Computed values

HSE06-D3(BJ)//r²SCAN+rVV10 predicts that the reaction Zr(NH2)* + 3 F* → Zr vacancy + ZrF3(NH2)(g) at a top Zr atom (originally bonded to 6 F; already out on the surface, 6.4 Å from its lattice site) on fluorinated monoclinic ZrO2(-111), with 18.0 F per nm² (in a rebuilt form of the surface, 1.33 nm² cell) (remark: not checked against measurements; includes a rearrangement of the surface; the surface has many rebuilt forms, and lower ones may exist; the surface is metastable, as it has a lower form) has an energy change on desorption of the etch product of 2.72 eV.
r²SCAN+rVV10 gives the reaction Al(C2H5)2* + F* → Al vacancy + AlF(C2H5)2(g) at a top Al atom (originally bonded to 6 F) on alpha-AlF3 (01-12), 6-fold coordinated site (1.92 nm² cell) (remark: not checked against measurements; a state may be metastable) an energy change on desorption of the etch product of 4.08 eV.
RPBE//r²SCAN+rVV10 gives the reaction Al(CF3COO)3* → Al vacancy + Al(CF3COO)3(g) at a top Al atom (originally bonded to 3 F and 3 O) on fluorinated α-phase Al2O3(0001) with 10.2 F per square nanometre (in a rebuilt form of the surface, 1.37 nm² cell) (remark: not checked against measurements; a state may be metastable; the surface has many rebuilt forms, and lower ones may exist) an energy change on desorption of the etch product of 2.47 eV.
RPBE//r²SCAN+rVV10 gives the reaction Pb(Me2amd)2* → Pb vacancy + Pb(Me2amd)2(g) (Me2amd = N,N'-dimethylacetamidinate) at a top Pb atom (originally bonded to 7 F) on beta-PbF2 (111) (1.35 nm² cell) (remark: not checked against measurements; may include a rearrangement of the surface; the vacancy's form may be peculiar to r2SCAN+rVV10) an energy change on desorption of the etch product of -0.07 eV.
rev-vdW-DF2//r²SCAN+rVV10 predicts that the reaction SnBr3* + F* → Sn vacancy + SnFBr3(g) at a top Sn atom (originally bonded to 6 F) on SnF4 (001) surface (1.65 nm² cell) (remark: not checked against measurements; a state may be metastable) has an energy change on desorption of the etch product of 1.57 eV.
rev-vdW-DF2//r²SCAN+rVV10 gives the reaction NiCl2(PMe3)* → NiCl2(PMe3)(g) at the added Ni atom (originally bonded to 3 Ni) on Ni(111) (one adatom) (1.30 nm² cell) (remark: not checked against measurements; a state may be metastable; a structure isn't fully relaxed; another spin state is close in energy) an energy change on desorption of the etch product of 2.98 eV.
ωB97M-V//r²SCAN+rVV10 predicts that the reaction Zr(OCH3)2* + 2 F* → Zr vacancy + ZrF2(OCH3)2(g) at a top Zr atom (originally bonded to 6 F) on glassy ZrF4 (1.39 nm² cell) (remark: not checked against measurements; one site of one small amorphous model) has an energy change on desorption of the etch product of 3.52 eV.
HSE06-D3(BJ)//r²SCAN+rVV10 gives the reaction Ga(SCH3)3* → Ga vacancy + Ga(SCH3)3(g) at a top Ga atom (originally bonded to 5 F) on GaF3(01-12) (5-fold-coordinated site) (2.01 nm² cell) (remark: not checked against measurements; a state may be metastable) an energy change on desorption of the etch product of 3.53 eV.
HSE06-D3(BJ)//r²SCAN+rVV10 gives the reaction La(PEt3)2* + 3 Cl* → La vacancy + LaCl3(PEt3)2(g) at a top La atom (originally bonded to 8 Cl) on LaCl3 (10-10) surface (1.96 nm² cell) (remark: not checked against measurements; a state may be metastable) an energy change on desorption of the etch product of 4.58 eV.
RPBE//r²SCAN+rVV10 predicts that the reaction Sn(tfac)4* → Sn vacancy + Sn(tfac)4(g) (tfac = trifluoroacetylacetonate) at a top Sn atom (originally bonded to 5 O and 1 F) on fluorinated rutile SnO2(110) (9.3 F/nm²) (1.29 nm² cell) (remark: not checked against measurements; a state may be metastable; crowded by its periodic images; sensitive to the slab's thickness; the last uptake includes an O atom's return to its site) has an energy change on desorption of the etch product of -0.67 eV.
ωB97M-V//r²SCAN+rVV10 predicts that the reaction Zr(OCH3)2* + 2 F* → ZrF2(OCH3)2(g) at the added Zr atom (originally bonded to 6 F) on β-ZrF4(100) bearing one additional ZrF4 unit (1.54 nm² cell) (remark: not checked against measurements) has an energy change on desorption of the etch product of 2.69 eV.
RPBE//r²SCAN+rVV10 gives the reaction In(CH3CN)2* + 3 F* → In vacancy + InF3(CH3CN)2(g) at a top In atom (originally bonded to 6 F) on InF3(01-12) (1.17 nm² cell) (remark: not checked against measurements; a state may be metastable) an energy change on desorption of the etch product of 1.78 eV.
rev-vdW-DF2//r²SCAN+rVV10 gives the reaction NiBr* + Cl* → NiClBr(g) at the added Ni atom (originally bonded to 4 Cl) on (10-14) NiCl2 with one additional NiCl2 unit (1.44 nm² cell) (remark: not checked against measurements; its electronic state is in doubt) an energy change on desorption of the etch product of 1.16 eV.
RPBE//r²SCAN+rVV10 predicts that the reaction Fe(CH3)2* → Fe vacancy + Fe(CH3)2(g) at a top Fe atom (originally bonded to 5 Cl) on FeCl2 (10-14) surface (1.50 nm² cell) (remark: not checked against measurements; another spin state is close in energy; includes a rearrangement of the surface; its electronic state is in doubt; the vacancy's form may be peculiar to r2SCAN+rVV10) has an energy change on desorption of the etch product of 0.84 eV.
ωB97M-V//r²SCAN+rVV10 predicts that the reaction Y(acac)* + 2 F* → YF2(acac)(g) at the added Y atom (originally bonded to 6 F) on YF3(010) with one added YF3 unit (1.66 nm² cell) (remark: not checked against measurements) has an energy change on desorption of the etch product of 3.08 eV.
ωB97M-V//r²SCAN+rVV10 predicts that the reaction Ba(Me2amd)* + F* → Ba vacancy + BaF(Me2amd)(g) (Me2amd = N,N'-dimethylacetamidinate) at a top Ba atom (originally bonded to 7 F) on BaF2 (111) surface (1.48 nm² cell) (remark: not checked against measurements) has an energy change on desorption of the etch product of 5.51 eV.